r2SCAN meta-GGA run on BaPd6Sb4 (P-6m2, #187), As dopant on a Sb site (9-fold site), site fraction 1/12 finished: a-axis length = 7.677 Å, lattice parameter c = 4.336 Å, average distance from the dopant site to its 9 nearest neighbors = 2.639 Å, ΔV/V (per-atom volumes) = -1.113 %
r2SCAN meta-GGA run on Co8Mn3Si5 (Pm-3m, #221), Ni dopant on a Mn site, site fraction 1/6 finished: a-axis length = 5.567 Å, average distance from the dopant site to its 8 nearest neighbors = 2.395 Å, ΔV/V (per-atom volumes) = -0.195 %
r2SCAN meta-GGA run on AlCo4Ti3 (Fmmm, #69) finished: a-axis length = 5.898 Å, lattice constant b = 5.909 Å, lattice parameter c = 11.81 Å, ρ = 6.558 g/cc, mean nearest-neighbour distance = 2.522 Å, mean nearest-neighbour (NN) distance of cobalt for a coordination number of 8 = 2.557 Å
r2SCAN meta-GGA run on RbB2NbO6 (Pmn21) finished: a-axis length = 7.487 Å, lattice constant b = 3.966 Å, lattice parameter c = 9.467 Å